DFT results

With DFT (PBEsol), we obtain for Zr2N2S (P63/mmc) (P = 1.5 GPa) a change in volume of -0.852 %.
Calculations on ScAlP2 (P3m1) (at 1 GPa) with DFT (PBE) yield a change in volume of -1.399 %.
With DFT (PBEsol), we obtain for Sb2S2Te (I4/mmm) (P = 2 GPa) a change in volume of -3.145 %.
With r2SCAN meta-GGA, we obtain for K3Sb (P63/mmc) (at 3 GPa) a change in volume of -14.91 %.
Calculations on Pr2MgSnO6 (P4/mmm) (P = 10 GPa) with DFT (PBEsol) yield a change in volume of -5.203 %.
Calculations on Cs2Pb2Cl3I3 (P-4m2) (P = 1.5 GPa) with DFT (PBE) yield a change in volume of -7.282 %.
Calculations on Co2Ni2PbGe (P3m1) (at 5 GPa) with DFT (PBEsol) yield a change in volume of -3.133 %.
Calculations on Pb2Si3CGe4 (R3m) (at 4.5 GPa) with DFT (PBEsol) yield a change in volume of -6.138 %.
With PBE+D3(BJ), we obtain for NbW3S8 (P-6m2) (at 0.5 GPa) a change in volume of -0.912 %.
Calculations on LiHNb2O6 (R3) (P = 1.5 GPa) with DFT (PBEsol) yield a change in volume of -0.916 %.
Calculations on Mo3ReS4Se4 (P3m1) (P = 1 GPa) with PBE+D3(BJ) yield a change in volume of -1.796 %.
With DFT (PBEsol), we obtain for TaVS5 (I4mm) (P = 4 GPa) a change in volume of -7.350 %.
Calculations on ordered Ti0.5Zr0.5N (P4/mmm) (P = 8 GPa) with DFT (PBE) yield a change in volume of -2.901 %.
Calculations on Sn6O (P-31m) (at 4 GPa) with DFT (PBEsol) yield a change in volume of -5.615 %.
Calculations on IrCuAl6 (P-6m2) (at 1.5 GPa) with DFT (PBE) yield a change in volume of -1.213 %.
Calculations on La2RuAlO6 (P4/mmm) (P = 12 GPa) with DFT-LDA yield a change in volume of -4.640 %.
Calculations on Bi2TiAlO6 (P4/mmm) (P = 3 GPa) with DFT (PBE) yield a change in volume of -1.597 %.
With r2SCAN meta-GGA, we obtain for Sr2TiRuO6 (P4/mmm) (P = 4.5 GPa) a change in volume of -2.232 %.
With DFT (PBEsol), we obtain for Ta3V3GaGe (R3) (at 5 GPa) a change in volume of -2.447 %.
Calculations on RuMo4 (I4/mmm) (P = 1.5 GPa) with DFT (PBE) yield a change in volume of -0.576 %.
With PBE+D3(BJ), we obtain for In2SSe2 (P3m1) (P = 6 GPa) a change in volume of -10.89 %.
Calculations on T′-praseodymium cuprate (I4/mmm) (P = 7.5 GPa) with DFT (PBE) yield a change in volume of -4.945 %.
With r2SCAN meta-GGA, we obtain for Hf4WSi5 (R-3m) (at 3 GPa) a change in volume of -2.117 %.
Calculations on HfZr2CN2 (P3m1) (P = 8 GPa) with DFT (PBE) yield a change in volume of -3.014 %.